formula  space group  system  method  remark  work function [eV]
fcc RuH (110)  -  11.2 Å film  PBEsol  -  4.45
tetragonal ZrTa2N (100)  P4/nmm  6.6 Å film  BEEF-vdW  -  3.87
tetragonal BaRh4Sn6 (001)  I-42m  14.4 Å film  optB88-vdW  -  4.24
trigonal CoPdNi2 (11-20)  P3m1  6.4 Å film  r2SCAN  -  4.45
WSnS2Se2  Cm  sheet, 3 layers  LDA  doubtful  5.93
monoclinic La3IrPt (110)  C2/m  8.2 Å film  r2SCAN  -  2.78
Pd8SnAs2  P-1  (100) surface, 13.4 Å film  BEEF-vdW  -  4.97
YMnGe  -  (001) surface slab, about 14 Å thick (on the ordered crystal's own axes), with Mg for the outermost Y  PBEsol  -  3.42
tetragonal MoCuAl4 (101)  P4/mmm  13.5 Å film  PBEsol  doubtful: the cells may differ in a second way, such as a distortion that only some of them made, so their differences needn't come from the stated change  4.17
orthorhombic Au2CuSn3 (110)  Cmcm  8.3 Å film  r2SCAN  -  4.47
monoclinic Ni7Si3 (100)  C2/m  17.9 Å film  r2SCAN  -  4.79
tetragonal TiRh2Si (100)  I4/mmm  7.8 Å film  HSE06  -  4.17
tetragonal La5Cu4Zn (101)  P4/mmm  3.5 Å film  r2SCAN  -  2.77
tetragonal NiAu2Zn3 (110)  P4/mmm  8.5 Å film  HSE06  -  4.79
cubic Pd4Al (001)  P213  13.2 Å film  HISS  -  4.61
orthorhombic SrPd2Sb (100)  Pnma  11.6 Å film  LDA  -  4.13